Computed values

compound, system, theory, remark, result
α-cristobalite SiO2(101) with 4.9 single silanols per nm², "C atom (in C6H20HfN3O3Sn; bonded to 3 H and N; C-N 1.45 Å; one of 4 alike) of the adsorbed product of the step Sn-O-H* + Hf(NMe2)4 → Sn-O-Hf(NMe2)3* + HNMe2 (earlier: SnCl4 binds at O-H and loses Cl as HCl, then H2O replaces the grafted group's Cl with OH, releasing HCl (three times)), coverage 0.61 per nm²", PBEsol ΔSCF on r²SCAN+rVV10 geometries, not checked against measurements; the product may have lower forms, core-level C 1s binding-energy shift (relative to C bonded to 3 H and N in gaseous Hf(NMe2)4) 0.08 eV
gaseous RhF2⁺, "triplet, cation of: rhodium difluoride", r²SCAN-D4//ωB97X-D3(BJ), "the singlet is spin-contaminated, so the true gap is probably about twice this", electronic energy of the singlet relative to the triplet 0.31 eV